Computed values

When an F atom (in F5Mo; bonded to Mo, and to 2 La of the surface; F-Mo 1.93 Å, F-surface La 2.84 to 2.87 Å; one of 2 alike) of reacted MoF6 (split into F5MoO (with O from the slab, on La) and F (on La)) on clean h-La₂O₃(0001) surface (coverage 0.83 per nm²) is calculated with r2SCAN on r2SCAN+rVV10 geometries (remark: other products may be lower), the initial-state Bader charge of F (no core hole) is -0.69 e.